{"formula": "Ba2As", "sg": "Pnma", "xc": "HSE12s", "density of states within about 0.4 eV of the Fermi level [states/eV per atom]": 0.629}
{"formula": "IrNi3", "sg": "P4/mmm, tetragonal", "xc": "DFT (PBEsol)", "volume [Å³/atom]": 11.4}
{"formula": "Ca3CoIn3Sn2", "sg": "P-62m, hexagonal", "case": "Cd substituting for Sn, site fraction 1/6", "xc": "HSE06 hybrid DFT", "density of states within about 0.4 eV of the Fermi level [states/eV per atom]": 0.338}
{"formula": "Ga4Al4N7P", "sg": "Pm, monoclinic", "case": "neutral Ga vacancy (site 4 of 4), simulation box of 32 atoms", "xc": "r2SCAN meta-GGA", "remark": "doubtful: the moment doesn't fit the electron count, so bands are partly filled on this k-mesh", "net spin moment of the cell [μB]": 1.5, "largest spin moment on one atom [μB]": 0.550}